First-principles data

the reaction CH3C(C)CHC(CH3)CH2O* + O* → CH3C(C)CHC(CH3)CHO* + OH* on Ru(10-11) | RPBE//rev-vdW-DF2 (remark: not checked against measurements) | reaction energy (each species adsorbed separately): -0.10 eV